{"compound": "η-AuSn4", "space_group": "Ccce", "method": "PBE", "remark": "doubtful: it includes the strain energy of another functional's geometry", "formation energy per atom [eV/atom]": 0.00, "measured": "AuSn4 (η, Aea2): formation enthalpy -38.7 kJ/mol (273 K)"}